DFT results

ordered InAs0.75Sb0.25 (#38) by r2SCANh (remark: doubtful: it includes the strain energy of another functional's geometry) -> energy relative to the I-42m order 7.915 meV/atom
Ag2NaPS4 (#82) by LDA -> energy relative to the I-42m order 49.23 meV/atom
ordered Mg0.25Zn0.75O (#7) by PBE -> energy relative to the I-42m order 0.926 meV/atom
Hf3ZrO8 (P-1) by PBE -> energy relative to the I-42m order -0.201 meV/atom